Calculated properties

Compound & Space group & Case & Functional & Remark & Result \\
\hline
BiCoTlCl$_{6}$(11-20) surface & P312 & 10.0 Å slab & r2SCAN meta-GGA & doubtful: the cell isn't fully relaxed & magnetic moment 0.3 μB/atom \\
Ru$_{3}$TaB & Pm-3m & point defect V$_{\mathrm{Ta}}$ (q = 0), 35 atoms/cell & SCAN+rVV10 & - & near-Fermi-level density of states (DOS, window half-width ≈ 0.4 eV) 0.462 states/eV per atom \\
CuAsSe(100) surface & Pnma & 17.4 Å slab & PET-OMAD-S (machine-learned potential) & - & γ$_{surf}$ 0.4 J m⁻² \\
tetragonal YSi$_{2}$ & - & point defect Ce$_{\mathrm{Y}}$, 1 of 10 replaced & GGA-PBEsol & - & near-Fermi-level density of states (DOS, window half-width ≈ 0.4 eV) 0.587 states/eV per atom \\